According to PBEsol, the (110) face of AlCo2Ti3 (space group #123) (8.0 Å film) has an E_vac − EF of 4.24 eV.